crystal & symmetry & system & method & calculated offset of the smallest direct gap above the band gap in the presence of spin-orbit interaction [eV] \\
\hline
rhombohedral PbLiBr₃ & R3c & gap: HSE06, wavelength: 589, thickness: 500 & HSE06 (with PBE's spin-orbit coupling added) & 0.07 \\
tetragonal BiKCs₂Br₆ & I4/m & gap: HSE06, wavelength: 805, thickness: 500 & HSE06 (with PBE's spin-orbit coupling added) & 0.00 \\